First-principles data

CoMn₃Rh₁₂ (P4/mmm, No. 123) by DFT-r2SCAN -> plasma frequency 4.53 eV, rms Fermi velocity 3.25 ×10⁵ m/s, resistivity times mean free path 8.57 ×10⁻¹⁶ Ω m², lowest plasma frequency 3.77 eV, highest plasma frequency 4.86 eV, resistivity times mean free path along best axis 7.57 ×10⁻¹⁶ Ω m²
AlCa₂Pt₄Sn₃ (P4̄m2, No. 115) by DFT-r2SCAN -> plasma frequency 4.60 eV, rms Fermi velocity 6.07 ×10⁵ m/s, resistivity times mean free path 14.6 ×10⁻¹⁶ Ω m², lowest plasma frequency 2.56 eV, highest plasma frequency 5.34 eV, resistivity times mean free path along best axis 10.9 ×10⁻¹⁶ Ω m²